{"formula": "bare α-Al2O3(0001)", "case": "Zn atom (in CH3Zn; bonded to C, and to 2 O of the surface) of reacted ZnMe2 (split into CH3Zn (on O) and CH3 (on Al)), coverage 0.73 per nm²", "xc": "r2SCAN+rVV10", "remark": "other products may be lower", "d_Zn-C [angstrom]": 1.92, "shortest adsorbate–surface Zn–O distance [angstrom]": 2.01, "d_max(Zn–O) to the surface [angstrom]": 2.06, "height z (z = 0 at the top heavy atom of the adsorbate-free surface) [angstrom]": 1.4}